crystal  symmetry  case  functional  remark  result
CaAgAl6 intermetallic  P4/mmm, No. 123  -  DFT-r2SCAN  -  unit-cell edge length a 4.277 Å; length of lattice vector c 8.702 Å
Cr3Si-type Mo3Si  -  Sr_Mo, 1 in 24  DFT-PBEsol  -  substitutional energy 4.75 eV
ScZrIrAg  F-43m  neutral Zr vacancy, 32-atom cell, from the pure elements  DFT-r2SCAN  -  formation enthalpy 1.03 eV
Cs3MnCl5 (cesium manganese chloride)  I4/mcm, No. 140  neutral Cl_i, 36-atom cell, from the pure elements  DFT-HSE06  doubtful: it includes the strain energy of another functional's geometry  formation enthalpy 0.35 eV